{"compound": "NbVS4Br4", "space_group": "No. 5", "method": "r2SCAN+rVV10", "magnetic moment [μB per atom]": 0.00}
{"compound": "ScTiNCl2", "space_group": "P3m1", "method": "r2SCAN+rVV10", "magnetic moment [μB per atom]": 0.00}
{"compound": "KPd2Si2", "space_group": "No. 139", "method": "DFT-PBEsol", "density [g/cm³]": 5.58, "states at Fermi level [per eV per atom]": 0.47}
{"compound": "Cs2AgCoF6", "space_group": "Fm-3m", "method": "r2SCAN+rVV10", "formation energy [eV per atom]": -2.44}
{"compound": "HfMnP2", "space_group": "No. 164", "method": "DFT-r2SCAN", "remark": "the magnetic order is undecided", "magnetic moment [μB per atom]": 0.99}
{"compound": "orthorhombic NiGe", "space_group": "Pnma", "method": "DFT-r2SCAN", "share of sunlight that a flat surface absorbs [%]": 44, "plasmonic quality −ε1/ε2 at 800 nm": 0.00, "reflectance at 800 nm [%]": 53, "transmittance of daylight through a film 10 nm thick [%]": 21, "contrast of the reflectance between polarisations at 800 nm [points]": 14}
{"compound": "MgZr2CF4", "space_group": "No. 166", "method": "r2SCAN+rVV10", "width of the clear window above the lowest plasmon [eV]": 0.04, "width of the hyperbolic range of photon energy [eV]": 2.08, "chroma C*": 44, "lightness L*": 77, "redness a*": 3, "yellowness b*": 44}
{"compound": "Ti4Ag7Ga5", "space_group": "No. 123", "method": "r2SCAN+rVV10", "energy above competing phases [meV/atom]": 30, "states at Fermi level [per eV per atom]": 0.44}
{"compound": "YAlSi", "space_group": "No. 187", "method": "DFT-r2SCAN", "phonon-limited resistivity at 300 K [μΩ cm]": 27.1}
{"compound": "ordered Hf0.5Zr0.5Tc2", "space_group": "No. 216", "method": "DFT-r2SCAN", "volume [Å³ per atom]": 16.9}
{"compound": "Cs3BAs2", "space_group": "No. 15", "method": "r2SCAN+rVV10 with independent particles and HSE06's gap, where absorption reaches 1 per μm", "remark": "by direct transitions alone, 0.10 eV above the indirect gap", "photon energy at which absorption reaches 1 per μm [eV]": 2.40}
{"compound": "W3OsAl2Si6", "space_group": "P4/mmm", "method": "time-dependent LDA", "main peak of electron energy loss by TDDFT [eV]": 21.6}